Sr2Ru2Ge2N [C2/m], (001) surface, ending in Sr over Ge by r2SCAN -> surface energy γ 0.63 J/m²
PoO2 [Fm-3m], O vacancy by DD-RSH-CAM -> (0/2+) transition level above the valence band 2.35 eV, (0/2+) transition level below the conduction band 0.48 eV